DFT results

Task: estimate the PBEsol ΔSCF on r2SCAN geometries result for a Si atom (bonded to 4 O at 1.60 to 1.68 Å; 3.1 Å into the amorphous SiO2 from the electrode's outer plane) in a stack of a-HfO2 and a-SiO2 between two TiN(001) electrodes (+1.7 O/nm²) (remark: atoms' shifts narrowly missed their lab check; one small model of the interface; the oxide's binding energies are probably too high).
Answer: silicon 2p photoelectron binding energy Eb below the Fermi level, calibrated to one experimental reference line 103.07 eV

Q: What does r2SCAN ΔSCF on HSE06 geometries give for the mean line of the regular Si atoms inside the amorphous SiO2 in a stack of model structure 2 for the SiO2-on-Si(111) system (remark: one small model of the interface; includes this model's interface dipole)?
A: The BE(Si 2p) from the valence-band edge EV of Si after calibration against a single measured line is 103.43 eV.